Calculated properties

## TaNiAs (space group Pnma, orthorhombic), paired Ni-on-Ta and Ta-on-Ni antisites, charge: 0
r2SCAN meta-GGA results
energy to exchange two nearby atoms: 2.47 eV

## Sr2ZnGe2O7 melilite, paired Ge-on-Zn and Zn-on-Ge antisites, charge: 0
r2SCAN meta-GGA results
energy to exchange two nearby atoms: 1.50 eV

## SrPt3Al2 (space group P6/mmm, hexagonal), paired Al-on-Pt and Pt-on-Al antisites, charge: 0
r2SCAN meta-GGA results
energy to exchange two nearby atoms: 2.33 eV

## Zr3CN2 (space group Immm, orthorhombic), paired C-on-N and N-on-C antisites, charge: 0
r2SCAN meta-GGA results
energy to exchange two nearby atoms: 0.07 eV